Computed values

## InBi [No. 129]
r2SCAN+D3(BJ) results
remark: doubtful
Fermi velocity averaged over the Fermi surface: 7.032 10⁵ m/s

## Ta2MoGa [No. 123]
DFT (PBEsol) results
remark: doubtful
Fermi velocity averaged over the Fermi surface: 3.818 10⁵ m/s

## CuZn2Ga [No. 123]
hybrid DFT (HSE06) results
remark: doubtful
Fermi velocity averaged over the Fermi surface: 12.03 10⁵ m/s

## YRhC2 [No. 38]
LDA+SOC results
remark: doubtful
Fermi velocity averaged over the Fermi surface: 3.508 10⁵ m/s